Formula	Symmetry	Functional	Refractive index at 589 nm (nearly perpendicular to the bc plane)	Refractive index at 589 nm (along b)	Refractive index at 589 nm (at 9° from c)
Ag2 P1 S4 Sb1	No. 8	r²SCAN shifted to the HSE06 gap	3.14	3.16	3.77